Simulation summary

| compound | space group | case | method | remark | result |
|---|---|---|---|---|---|
| am-In$_2$O$_3$ | - | In atom (neighbours O at 2.07, 2.09, 2.17, 2.18 and 2.30 Å; nearest metal In at 3.14 Å; 5.12 Å from the defect) at an O vacancy with one H 3.3 Å away (charge 0; as H on metal; the missing O was bonded to 3 In; the metals nearest to the vacant site are In at 1.6 Å, In at 2.1 Å, In at 2.4 Å, In at 3.1 Å and In at 3.8 Å) | LAK on r2SCAN geometries | a learned potential made the glass; this form is never the stable one in HSE06 | net s spin on the atom (in its PAW sphere) 0.004 electrons; net p spin on the atom (in its PAW sphere) 0.002 electrons; net d spin on the atom (in its PAW sphere) 0.001 electrons |
| initially clean monoclinic HfO$_2$(-111) with 6.9 S per nm² substituted for O | - | recoil ejection of Hf from the surface, kick along the outward normal to the Hf atom, which has 5 Hf-S bonds to the surface and lies 1.21 Å below the highest atom, 1.31 nm² cell at 0 K, one trajectory after a recoil of 16.09 eV, the departing fragment being the kicked atoms with any ligands that hung on them, less any that have broken away | r2SCAN molecular dynamics | - | greatest force pulling the departing fragment back 7.03 eV/Å; rise of the departing fragment at the greatest force 4.09 Å |
| amorphous ternary oxide containing gallium and zinc in a mole ratio of 1 to 1 | - | Ga atom (bonded to 5 O; 2.64 Å from the defect) at an O vacancy holding one H (charge -1; as H on metal; the missing O was bonded to 2 Ga and 1 Zn; nearest metals Ga at 1.2 Å, Ga at 1.7 Å, Zn at 2.7 Å, Ga at 3.5 Å and Zn at 3.6 Å) | HSE06 on r2SCAN geometries | such values missed their lab check; a learned potential made the glass; metals trap two of the electrons | quadrupole coupling C_Q of ⁷¹Ga -23.2 MHz |
| amorphous 2:3:1 indium-gallium-zinc oxide | - | Zn atom (neighbours O at 1.99, 2.00, 2.04, 2.13 and 2.25 Å; nearest metal Ga at 2.66 Å; 4.32 Å from the defect) at an O vacancy holding one H (charge 0; as H on metal; the missing O was bonded to 1 In, 2 Ga and 1 Zn; nearest metals Ga at 1.8 Å, Ga at 2.2 Å, In at 2.4 Å, Zn at 2.9 Å and Ga at 3.6 Å) | LAK on r2SCAN geometries | not checked against measurements; a learned potential made the glass; it may ionize in a larger cell; the isotropic part lacks core polarization; this form is never the stable one in HSE06 | isotropic ⁶⁷Zn hyperfine coupling 62.9 MHz; principal ⁶⁷Zn hyperfine value (smallest in size) 57.0 MHz; principal ⁶⁷Zn hyperfine value (middle in size) 58.8 MHz; principal ⁶⁷Zn hyperfine value (largest in size) 72.9 MHz |
| periclase (magnesium oxide) | - | point defect Cd$_{Mg}$, net magnetization 1 μB (q = +1), 0 μB (q = 0) | DFT (r2SCAN) | one charge would lose its carrier to a band; such energies were too low in their lab check | vertical emission energy if radiative (electron capture at charge +1) 5.04 eV; vertical photoionization energy (hole release from charge +1) 0.65 eV |
| amorphous 1:2:1 indium-gallium-zinc oxide | - | In atom (bonded to 6 O; 3.68 Å from the defect) at interstitial H (charge -1; as H on metal; nearest metals Ga at 1.5 Å, Ga at 2.6 Å, Ga at 2.8 Å, Ga at 3.4 Å and Zn at 3.4 Å) | LAK on r2SCAN geometries | such values missed their lab check, which had only other elements; a learned potential made the glass; usually not the lowest form at this charge; includes a lasting rearrangement of the glass | quadrupole coupling C_Q of ¹¹⁵In 191 MHz |
| W_Ga near the a-HfO$_2$/a-InGa$_3$Zn$_2$O$_8$ interface | - | distance to interface 2 = 0.9 Å, in a-InGa$_3$Zn$_2$O$_8$, O coordination number 4 | DFT (r2SCAN) | one site in one model; includes a wider rearrangement of the stack; not converged with the cell's size | effective correlation energy U (charge +2) 0.59 eV |
| bare rutile TiO2(110) | - | ordered monolayer of the sulfonic acid C6H6O3S (R-SO3H → RSO3* + H*, R = phenyl, H* on a surface anion) | rev-vdW-DF2 | this kind of calculation missed its lab check; sensitive to the slab's thickness; at one density or more, not every molecule is bonded to the surface; at one density or more, protons moved, so the layer isn't quite the equation's product | packing density with the lowest energy per molecule (out of 2.61, 3.49 and 5.23) 2.61 molecules/nm² |
| cubic silver | Fm-3m, #225 | platinum on a silver site at a coherent twin boundary (CTB) on (111), with respect to the same site in the bulk | PBEsol on rescaled r2SCAN geometries (VASP) | not checked against measurements | site energy (0.0 Å from the fault's middle, in hexagonal stacking) 0.024 eV; site energy (2.4 Å from the fault's middle, in cubic stacking) 0.012 eV |
| ZnO | P63mc | Sn on Zn's site at the perfect basal screw dislocation, Burgers vector 1/3⟨11-20⟩, line along ⟨11-20⟩, core structure: shuffle set, in the middle of a six-membered ring, one defect per 12.9 Å of line | HSE06 on r2SCAN geometries | the same calculation in r2SCAN missed its lab check in Si; the core shifts or is rebuilt, so it depends on the defects' spacing | binding energy to the dislocation (positive if they attract, Fermi level 0.03 eV above the valence band) 0.45 eV; binding energy to the dislocation (positive if they attract, Fermi level 2.46 eV above the valence band) 0.58 eV |
| Zn-doped polar orthorhombic ZrO$_2$ (Pca2₁) with Zn on 3.12% of cation sites and charge-compensating vacancies on 1.56% of O sites | - | (001) epitaxial film, +2% biaxial strain, alloy modeled by one Zr$_{31}$ZnO$_{63}$ SQS | r2SCAN+rVV10 | - | effective coordination number of Zn 5.0; mean bond length of Zn 2.084 Å; effective coordination number of Zr 6.5; mean bond length of Zr 2.151 Å; effective coordination number of O 3.3; mean bond length of O 2.150 Å |
| ZnTe | F-43m | vacancy of Te next to interstitial H, charge +1, C2v symmetry, local vibrational mode: the 2nd highest of 4 found about its light atoms, a bend or wag of H across its bonds to Zn and Zn | HSE06 at r2SCAN's lattice | - | harmonic wavenumber (64-site cell, one k-point) 730 cm-1 |
| reaction Ni(CH2CHCH2)(Cp)* → Ni(CH2CHCH)(Cp)* + H* on Si-terminated NiSi2(111) precovered with 5.2 I per nm² | - | slab area 1.15 × 10⁻¹⁴ cm² per cell | RPBE//rev-vdW-DF2 | the barrier may be too high, as the path starts above the reactants' lowest state; the barrier may be too low, as DFT didn't follow the whole path; it binds differently on the clean surface | energy of the transition state less that on the clean surface, both relative to the gas 0.93 eV |
| pristine NiAl(110) | - | ordered monolayer of the carboxylic acid C3H6O2 (R-COOH → RCOO* + ½ H2, R = ethyl), 1-molecule cell, 4.33 molecules/nm² | optB88-vdW on rev-vdW-DF2 geometries | this kind of calculation missed its lab check; such changes were mostly too negative; noisy by about 0.05 eV | change in work function on coating -1.89 eV |
| water-induced In–As bond scission in aqueous In(OH)$_2$(H$_2$O)-AsH$_2$ (a molecular model of InAs) | - | hydrolysis route, +1 explicit H2O, neat water | PBE0-D3(BJ)/SMD//B3LYP-D4 | this method missed its lab check; includes the metal's uptake of water; the metal may hold too few waters | Gibbs energy of the reactant complex relative to the separated reactants (25 °C) -7.4 kJ/mol; Gibbs energy of the first transition state relative to the separated reactants (3 H transfers, 25 °C) 87.6 kJ/mol; Gibbs energy of the intermediate relative to the separated reactants (with the bond whole and no new group other than water on the metal, 25 °C) 54.9 kJ/mol; Gibbs energy of the second transition state relative to the separated reactants (In-As breaks, 25 °C) 73.0 kJ/mol |
| a Si vacancy near the interface of nitrided SiO2 on the polar faces of 4H-SiC | - | 0.6 Å into the 4H-SiC from interface 1, the Si face, (0001), of 4H-SiC against nitrided SiO2, at a site bonded to 3 C + 1 N | TASK | one site in one model; shallow levels aren't counted; the defect moves or rebonds away from this site; a broken-symmetry spin state | stable charge with the Fermi level at the VBM of 4H-SiC 2 e; stable charge with the Fermi level at the CBM of 4H-SiC -3 e |
| the reaction Ti(N(CH3)2)3(Cp)* → Ti(CH3NCH2)(N(CH3)2)2(Cp)* + H* on Si-terminated C54-TiSi2(111) precovered with 3.3 N(CH3)2 per nm² | - | 1.82 nm² cell | harmonic transition-state theory on RPBE//rev-vdW-DF2 | the surface itself rearranges; may be too fast, as any rise to the separated fragments isn't counted; the reactant is unbound in this method, so this means little | log10 of the forward rate constant in s⁻¹ (200 °C) -4.6; log10 of the forward rate constant in s⁻¹ (300 °C) -1.6; log10 of the forward rate constant in s⁻¹ (400 °C) 0.5 |
| reactant complex of the gas-phase abstraction Cu(P(CH3)3)(acac) + NH2 → Cu(P(CH2)(CH3)2)(acac) + NH3 | - | doublet; acac: acetylacetonate | ωB97M-V//ωB97X-D3(BJ) | not checked against measurements | enthalpy at 298 K relative to the separated reactants -105.9 kJ/mol |
| 4H-SiC(11-20) dosed from the pristine state to 0.9 adsorbed HCl per nm² | - | periodic surface cell, 1.07 nm² in area | r2SCAN+rVV10 | from a provisional projection | mean ICOHP of the intact back bonds to C before the modification (surface Si bonded to 1 Cl of the added atoms) -8.46 eV; mean ICOHP of the intact back bonds to C after the modification (surface Si bonded to 1 Cl of the added atoms) -7.23 eV |
| fluorinated alpha-Al$_2$O$_3$(0001), 10.2 F/nm² | - | ligand transfer F* + SiCl3(CH3) → Cl* + SiFCl2(CH3), which hands Cl to a top Al atom (originally bonded to 2 O and 2 F), periodic surface cell, 1.37 nm² in area | rev-vdW-DF2//r2SCAN+rVV10 | not checked against measurements; the starting site has a lower form | energy of the most strongly bound state found (relative to the separated reactants) -0.84 eV; reaction energy (from the most strongly bound state found to the separated products) 0.58 eV |
| tetragonal zirconium silicate | I4$_1$/amd, #141 | N$_{O}$–N$_{O}$ complex, charge -1, spin 1/2, about C1 symmetry, nucleus: O with 1 Si at 1.63 Å and 2 Zr at 2.13 to 2.26 Å, 2.81 Å from the atom with the most spin | r2SCAN on HSE06 geometries | this charge is never the stable one; in a test radical the isotropic part was over 25% off the all-electron value | isotropic ¹⁷O hyperfine coupling a -4.08 MHz; axial ¹⁷O hyperfine coupling b (A∥ = a + 2b) -3.12 MHz |
| α-cristobalite SiO$_2$(101) with a single-silanol density of 4.9 nm⁻² | - | reaction O-BCl(OH)* + H2O → O-B(OH)2* + HCl (co-reactant's ligand exchange; following O-H* + BCl3 → O-BCl2* + HCl and then O-BCl2* + H2O → O-BCl(OH)* + HCl; the grafted B is bonded to one O of the surface), simulation box cross-sectional area: 1.63 nm2 | HSE06-D3(BJ)//r2SCAN+rVV10 | r2SCAN+rVV10 missed its lab check on barriers | activation barrier (from the adsorbed state) 0.54 eV; transition-state energy (relative to the separated reactants) -0.20 eV; reverse barrier (from the adsorbed products) 0.64 eV; overall barrier (largest rise from any state to a later one, desorption included) 0.54 eV |
| W diffusion along the Σ11 (113)[1-10] symmetric tilt grain boundary in bcc Mo | - | - | DFT (r2SCAN) | this method missed its lab check | migration barrier of the W interstitial or interstitialcy (along [1-10]) 1.18 eV; migration barrier of the W interstitial or interstitialcy (along [33-2]) 1.43 eV |
| CH$_3$CH(a) → CH$_3$(a) + CH(a), RuAl(110), Al/Ru termination | - | - | harmonic transition-state theory on rev-vdW-DF2 | this method missed its lab check on barriers | log10 of the forward rate constant in s⁻¹ (200 °C) 3.3; log10 of the forward rate constant in s⁻¹ (300 °C) 5.2; log10 of the forward rate constant in s⁻¹ (400 °C) 6.5; log10 of the backward rate constant in s⁻¹ (300 °C, per site at unit coverages) 1.4 |
| OH⁻-induced cleavage of the Si-C bond of SiF$_3$-C$_6$H$_5$ in water (cluster model of an as-deposited or plasma-treated low-k film) | - | microsolvated by 3 extra waters, 1 mol/L etchant, associative route | LC-ωPBE-D3(BJ)/SMD//B3LYP-D4 | this method missed its lab check; the change with temperature is unreliable | log10 of the Eyring rate per bond in s⁻¹ (80 °C, 1 mol/L of etchant) -7.3 |
| F at the Σ27 (115)[1-10] symmetric tilt grain boundary of fcc Cu | - | Cu-site substitution, solute areal density 3.01 nm⁻² | r2SCAN + Landauer transport | this method missed its lab check on pure metals' clean boundaries; may depend on the cell's size; the solute changed the boundary's structure; may not be converged; the boundary changed form in its last relaxation | specific resistance added to the clean boundary's 0.222 fΩ m²; specific resistance 0.343 fΩ m²; mean electron reflection probability 27.9 %; Landauer conductance per area 0.8141 ×10¹⁵ S/m² |
| YAG (YAG) | - | point defect Be$_{Al}$, Wyckoff 24d, CN = 4 (O), d$_{avg}$ = 1.77 Å, optimal growth conditions for incorporation, μ_Be = μ_Be(element) + (-4.85 eV), μ_Al = μ_Al(element) + (-6.85 eV) | r2SCAN with HSE06 band edges | not checked against measurements | formation energy with Fermi level at valence band top (charge +2) 0.39 eV; formation energy with Fermi level at valence band top (charge -1) 3.45 eV; formation energy with Fermi level in mid gap 0.32 eV |
| wurtzite gallium nitride | P6$_3$mc, #186 | Be$_{Ga}$–F$_{N}$ complex, charge +1, atom: F with 3 Ga at 2.10 to 2.15 Å and 1 Be at 2.60 Å, part of the defect | PBEsol ΔSCF on r2SCAN geometries | such values missed their lab check, which had only other elements | core-level F 1s binding-energy shift (relative to F on N's site at charge +2) -0.53 eV |
| Pt substituting for W in amorphous WSi$_2$ | - | mean across local environments, one per site | DFT (r2SCAN) | a learned potential made the glass | Bader charge of Pt -1.47 e; Bader volume of Pt 20.3 Å³; magnetic moment of Pt 0 μB; distance from Pt to its nearest atom 2.40 Å |
| pre-reactive complex for the protonolysis reaction BBr$_3$ + H$_2$O$_2$ → BBr$_2$OOH + HBr in the gas phase | - | S = 0 | ωB97X-D3(BJ) | - | H-Br distance (bond that the reaction forms) 2.32 Å; H-Br Mayer bond order (bond that the reaction forms) 0.10 |
| shorted Hf$_{0.5}$Zr$_{0.5}$O$_2$-based FeCAP (Pca21 phase, (111) orientation) with Pt(111) electrodes | - | 6 cation planes thick, ordered alloy, fcc Pt strained to fit the film, abrupt single-domain model, polarization counted from cubic fluorite, with Ta in place of all the outermost cations and 1/2 O added for each outermost cation at its top interface, polarized away from the top interface | PBEsol on r2SCAN+rVV10 geometries | not checked against measurements; an electrode reconstructed | out-of-plane electric field in the film (negative if it opposes the polarization) 3.2 MV/cm |
| H_i near the HfO$_2$/GaN(0001) interface | - | 1.2 Å into the GaN from interface 1, the Ga face, (0001), of GaN against HfO2, bonded to 1 N at charge +1, bonded to 1 Ga + 1 Hf at charge -1, Fermi level at the VBM of GaN, against H2 molecules | DFT (r2SCAN) | one site in one model; its depth differs with its charge; not checked against measurements | formation energy (charge -1) 2.35 eV |